Simulation summary

We ran r2SCAN+rVV10 on rev-vdW-DF2 geometries on an ordered monolayer of the phosphonic acid C6H7O3P (R-PO(OH)2 → RPO3H* + ½ H2, R = phenyl) on clean TiC(100) (4.29 × 10¹⁴ molecules/cm², 2 per cell) (remark: not checked against measurements) and found that its reaction energy per molecule (from the uncoated surface and the gas, negative if favourable) is -2.21 eV and its work function of the uncoated surface is 4.55 eV. When a surface O atom (bonded to H and Ga, and to Zr of the adsorbate; 0.3 Å below the adsorbate-free surface's top heavy atom) beside the adsorbed product of the step O-H* + Zr(NMe2)4 → O-Zr(NMe2)3* + HNMe2 on hydroxyl-terminated beta-Ga$_2$O$_3$ (010) surface carrying 5.8 OH/nm² at terminal sites and 5.8 OH/nm² at bridging sites (surface concentration Γ = 0.73 nm⁻²) is calculated with r2SCAN+rVV10 (remark: the product may have lower forms), the bond length O-H is 0.96 Å, the bond length O-Ga is 1.87 Å and the bond length O-Zr (to the adsorbate) is 2.17 Å. We ran harmonic transition-state theory on RPBE//rev-vdW-DF2 on the surface step Ni(CH$_3$)Cl* + H* ⟶ NiCl* + CH$_4$* on NiAl(100) terminated by Al and found that its log10 of the forward rate constant in s⁻¹ (200 °C, per site at unit coverages) is 2.6, its log10 of the forward rate constant in s⁻¹ (300 °C, per site at unit coverages) is 4.5, its log10 of the forward rate constant in s⁻¹ (400 °C, per site at unit coverages) is 5.9 and its log10 of the backward rate constant in s⁻¹ (300 °C, per site at unit coverages) is 3.4. When one impact of a neutral 15 eV Ar atom on GaN (0001) bearing three Cl atoms for each four Ga atoms of the top layer (0° incidence (along the normal), aimed 0.1 Å from the top Ga atom, passing an Cl 1.8 Å above the top at 1.78 Å and another Cl 1.8 Å above the top at 1.85 Å, slab temperature 0 K) is calculated with PBEsol on r2SCAN geometries (remark: not checked against measurements; one trajectory, not a mean; too near zero to tell its sign), the lasting energy change (of the relaxed slab and whatever left it, at rest, over the untouched slab and the free projectile) is 0.08 eV. We ran RPBE on diffusion of Nb along the Cu(111)–β-Si$_3$N$_4$(0001) coincidence boundary (lattices matched 9:1 by surface cells, in-plane rotation 0°, Si$_3$N$_4$ lattice strained to fit by -0.3% and -0.3%) (remark: the same calculation in r2SCAN missed its lab check; an idealized interface) and found that its energy of the substitutional Nb above the most stable state of Nb there is 0.03 eV, its energy of the pair of substitutional Nb and a vacancy on Cu sites above the most stable state of Nb there is 0.00 eV and its energy of the Nb interstitial or interstitialcy above the most stable state of Nb there is 0.26 eV. We ran optB88-vdW//rev-vdW-DF2 on the reaction Ru(acac)2(CO)2* → Ru(acac)(CO)2* + acac* on Al-terminated RuAl(100) precovered with 1.9 acac per nm² (1.61 nm² cell, acac: acetylacetonate) (remark: the same calculation in rev-vdW-DF2 missed its lab check on clean surfaces' barriers; the barrier may be far too high, as the path may not begin at the reactant's lowest pose; the clean surface was searched harder than the layer; it binds differently on the clean surface) and found that its energy of the transition state less that on the clean surface, both relative to the gas is 0.92 eV. When As on Ga's site in GaAlSb2 (space group P-4m2) (an ordered alloy, in the growth that favours it most, with chemical potentials relative to the elements of -0.74 eV for As and -0.41 eV for Ga) is calculated with r2SCAN+rVV10 with HSE06 band edges (remark: not checked against measurements), the formation energy with Fermi level at valence band top (charge +2) is 1.36 eV, the formation energy with Fermi level at valence band top (charge +1) is 1.49 eV, the formation energy with Fermi level at valence band top (charge 0) is 2.00 eV, the formation energy with Fermi level at valence band top (charge -1) is 3.50 eV, the formation energy with Fermi level at valence band top (charge -2) is 5.10 eV and the formation energy with Fermi level in mid gap is 2.00 eV. When N diffusion along the coincidence interface of Ru(0001) with β-Si3N4(0001) (lattices matched 25:3 by surface cells, in-plane rotation 30°, Si$_3$N$_4$ lattice strained to fit by 2.6% and 2.6%) is calculated with GGA-PBEsol (remark: the same calculation in r2SCAN missed its lab check; an idealized interface), the migration barrier of the interstitial N (along [2-1-10]) is 2.19 eV and the migration barrier of the interstitial N (along [01-10]) is 2.19 eV.